Calculations on orthorhombic Br4Cd2F2Zn in Immm, #71 with PBEsol+U yield an atomic volume of 26.8 Å³ per atom.